Q: What does DFT (r2SCAN) give for antipolar Pbca-Hf0.5Zr0.5O2 with 6.25% of the host cations replaced by aluminum and 1.56% of the oxygen sites left vacant to compensate (polar-phase (111) in-plane lattice, ε∥ = 0%, this phase in its lowest-energy epitaxial orientation, single quasirandom Hf15Zr15Al2O63 supercell) (remark: not checked against measurements)?
A: The energy relative to the polar Pca21 film is 3.3 meV per formula unit.

Q: What does r2SCAN-D4//ωB97X-D3(BJ) give for the gas-phase dissociative ionization e⁻ + WH3 → WH2⁺ (rearranged) + H + 2 e⁻ (remark: not checked against measurements)?
A: The thermochemical threshold energy at 0 K is 11.31 eV.

Task: estimate the r2SCAN+rVV10 on rescaled r2SCAN geometries result for F migration by the interstitial mechanism in TiAl (space group P4/mmm) (remark: not checked against measurements; run without spin, though r2SCAN would give the crystal moments).
Answer: migration barrier for diffusion in three dimensions (without zero-point energy) 0.72 eV and migration barrier for diffusion in three dimensions (with zero-point energy from r2SCAN) 0.70 eV

Q: What does a mean-field microkinetic model on r2SCAN+rVV10//rev-vdW-DF2 (worse than guessing on published processes) give for the NiAl thermal ALD recipe (pulse 1: Ni(Me-amd)2, pulse 2: AlH(CH3)2, starting surface: Al/Ni-terminated NiAl(110)) (doses: 10 Pa for 2 s then 100 Pa for 10 s, with 5 s purges, Me-amd: N,N'-dimethylacetamidinate) (remark: this model missed its lab check; growth from the precursor alone may be false; the precursor already loosens a ligand as it lands; the model has no sink for the precursor's carbon, so any that stays limits growth; saturation is unsure, as dense layers rebuild the surface; the cycles deposit an excess of the co-reactant's metal, with solid C favoured; the co-reactant alone keeps depositing its own metal)?
A: The net Al growth per cycle (400 °C) is 36 atoms/nm² and the net Ni growth per cycle (400 °C) is 0.00 atoms/nm².